Within PET-MAD-S 1.6 (machine-learned potential), tetragonal Rb2SeCl4IBr [I4mm] is found to have a Hill shear modulus of 6.85 GPa, a modulus of elasticity (Hill average) of 17.55 GPa, a frequency of the highest optical mode at Γ in the computed cell of 262.0 cm-1, a ν (Hill average) of 0.281, a polycrystalline longitudinal sound velocity of 2.552 km s⁻¹ and a polycrystalline shear wave velocity of 1.409 km s⁻¹. orthorhombic HfPtSi [Pnma] was studied in PET-OMAD-S (machine-learned potential), where its Hill shear modulus equals 93.21 GPa, its modulus of elasticity (Hill average) equals 239.8 GPa, its ν (Hill average) equals 0.287, its polycrystalline longitudinal sound velocity equals 4.704 km s⁻¹, its polycrystalline shear wave velocity equals 2.572 km s⁻¹ and its elastic Debye temperature θ_D equals 340.4 K. orthorhombic Ga2AlN2P [Imm2] was studied in MACE-MPA-0 (machine-learned potential), where its Hill shear modulus equals 56.32 GPa, its modulus of elasticity (Hill average) equals 143.3 GPa, its ν (Hill average) equals 0.272, its theoretical Vickers hardness (H_v, empirical model) equals 8.504 GPa, its polycrystalline longitudinal sound velocity equals 6.363 km s⁻¹ and its polycrystalline shear wave velocity equals 3.560 km s⁻¹. tetragonal CaZn3Au4 [P4/mmm] was studied in PET-MAD-S 1.6 (machine-learned potential), where its Hill shear modulus equals 14.81 GPa, its modulus of elasticity (Hill average) equals 42.07 GPa, its C11 equals 119.1 GPa, its C12 equals 62.24 GPa, its C13 equals 79.91 GPa and its C33 equals 107.8 GPa.